dried amorphous SiO2, with strained, exposed Si and 1.4 free OH per nm², reaction O-H* + AlMe3 → O-AlMe2* + CH4 (first ligand exchange), A = 1.45 nm² per surface cell | transition-state theory on r²SCAN+rVV10 (remark: this method missed its lab check on barriers; one patch of a glass that a learned potential made) | log10 of the rate constant in s⁻¹ from the adsorbed state at 100 °C: 8.1 | log10 of the rate constant in s⁻¹ from the adsorbed state at 200 °C: 8.9 | log10 of the rate constant in s⁻¹ from the adsorbed state at 300 °C: 9.5 | log10 of the rate constant in s⁻¹ from the adsorbed state at 400 °C: 9.8
β-Si3N4(0001) with 6.0 NH2 and 6.0 NH per nm², reaction N-Zr(NMe2)3* + NH3 → N-Zr(NH2)(NMe2)2* + HNMe2 (co-reactant's ligand exchange; following N-H* + Zr(NMe2)4 → N-Zr(NMe2)3* + HNMe2; the grafted Zr is bonded to one NH and one NH2 of the surface), 1.50 nm² cell | transition-state theory on rev-vdW-DF2//r²SCAN+rVV10 (remark: r2SCAN+rVV10 missed its lab check on barriers) | log10 of the rate constant in s⁻¹ from the adsorbed state at 300 °C: 4.8 | log10 of the rate constant in s⁻¹ from the adsorbed state at 400 °C: 5.9